DFT results

At the HSE level, Ge substituting for Sb in LiTl2SbCl6 (C2/m) (1 in 4) shows a calculated widest gap in the density of states around E_F of 2.054 eV, a calculated gap between the highest occupied and lowest unoccupied levels of 0.947 eV, a net μ_spin per cell of 1 μB and a largest atomic spin magnetic moment of 0.289 μB.
At the HSE level, the (100) face of ordered Ga0.5Al0.5P (C2/m, #12) (t_film = 6.4 Å) shows an average distance from each atom to its closest neighbor of 2.288 Å and a shortest interatomic contact of 2.287 Å.
According to r²SCAN, the (001) face of Al8Cr (I4/mmm, #139) (t_film = 3.9 Å) (remark: doubtful) has a near-Fermi-level density of states (DOS, window half-width ≈ 0.2 eV) of 0.563 states/eV per atom and a degree of spin polarisation around E_F of -11.09 %.
According to GGA-PBEsol, the (100) face of Co2Fe3Mn (Cmmm, #65) (t_film = 7.9 Å) has a surface energy of 2.79 J m⁻².
According to HISS+SOC, the (100) surface of Cs2CuAuBr6 (I4/mmm) (15.1 Å film) has a calculated direct gap E_g,dir of 2.013 eV.
According to HSE03, a S-on-N substitution (S_N) in PdMn7N2 (P4/mmm, #123) (site fraction 1/8) (remark: doubtful) has a net μ_spin per cell of 107.6 μB.
According to GGA-PBEsol, the (11-20) face of GaTi2N (R3m, #160) (t_film = 4.4 Å) has a surface energy of 2.32 J m⁻².
At the r2SCAN+SOC level, a Na-on-Zr substitution (Na_Zr) in Pd3ZrGe2 (Pmc21, #26) (site fraction 1/4) (remark: doubtful: it includes the strain energy of another functional's geometry) shows a substitutional energy of 1.52 eV.
At the r2SCAN+rVV10 level, O substituting for N (site 6 of 6) in Sc3GaAl2N6 (P3m1) (1 in 18) (remark: doubtful: it includes the strain energy of another functional's geometry) shows a substitutional energy of -0.93 eV.
At the HSE level, Hg2MgTe3 (Cm, #8) shows a calculated widest gap in the density of states around E_F of 1.061 eV and a calculated gap between the highest occupied and lowest unoccupied levels of 1.061 eV.
At the PET-OMAD-S (machine-learned potential) level, Sc2Au3Ag (P4mm) (remark: without LO-TO splitting) shows a maximum zone-center phonon frequency (no LO-TO splitting) of 232 cm⁻¹.
At the WC level, the (10-10) surface of ZrCrGe (P-62m) (17.5 Å film) (remark: doubtful: it includes the strain energy of another functional's geometry) shows a surface energy of 2.52 J m⁻².
At the r²SCAN level, Ga2AuLa (R-3m, #166) shows a near-Fermi-level density of states (DOS, window half-width ≈ 0.4 eV) of 0.432 states/eV per atom.
According to r²SCAN, the (11-20) face of ordered Ga0.8Al0.2P0.6As0.4 (R3m, #160) (t_film = 5.9 Å) has an E_vac − E_VBM of 5.56 eV.
At the HSE level, neutral Cd on the Pb site (Cd_Pb) (site 4 of 4) in CdPb4Se2Te3 (Cm, #8) (calculated in a cell of 30 atoms) shows a mean radial shift ⟨Δr⟩ of the defect's first neighbours (negative if inward) of -0.151 Å and a largest host-atom relaxation distance of 0.168 Å.
According to r²SCAN, the (10-10) face of Bi2ZnLa6 (P-62m, #189) (t_film = 22.4 Å) has an average distance from each atom to its closest neighbor of 3.225 Å, a z_max − z_min of the slab's atomic positions of 20.83 Å and a shortest interatomic contact of 3.040 Å.
At the r²SCAN level, the (100) face of MnTiSb (P4/nmm, #129) (t_film = 6.1 Å) (remark: doubtful) shows a calculated VBM–CBM gap of 0.00 eV.
At the HSE level, Ga7PAs5Sb (P1, #1) shows a calculated widest gap in the density of states around E_F of 1.154 eV and a calculated gap between the highest occupied and lowest unoccupied levels of 1.154 eV.
At the PBEsol+SOC level, Nb substituting for V in CaV2O5 (Pmmn) (25% Nb) (remark: not the ground state; doubtful: the moment doesn't fit the electron count, so bands are partly filled on this k-mesh) shows a net μ_spin per cell of 3.25 μB, a largest atomic spin magnetic moment of 1.149 μB and a highest atom-resolved orbital moment m_L in absolute value of 0.021 μB.
According to r2SCAN+D3(BJ), the (010) face of Sn3Si6C (Imm2, #44) (t_film = 5.9 Å) has a surface energy of 1.20 J m⁻².
According to r²SCAN, a neutral Sn-site vacancy (V_Sn) (site 1 of 3) in Sn3Ge3Si8 (R3m, #160) (calculated in a cell of 42 atoms) (remark: doubtful: a label or description may not fit the structure that was computed) has a mean radial shift ⟨Δr⟩ of the defect's first neighbours (negative if inward) of -0.767 Å.
At the optB88-vdW level, a Ru-on-Ir substitution (Ru_Ir) in IrZrP (P31m, #157) (site fraction 1/9) shows a near-Fermi-level density of states (DOS, window half-width ≈ 0.4 eV) of 0.544 states/eV per atom.
According to HISS+SOC, the (100) surface of Cs2SrSn2S4 (C2/m) (7.9 Å film) has a conduction band minimum below the vacuum level of 2.74 eV.
At the HSE level, the (100) surface of VW8 (I4/mmm) (18.8 Å film) shows a workfunction of 4.14 eV.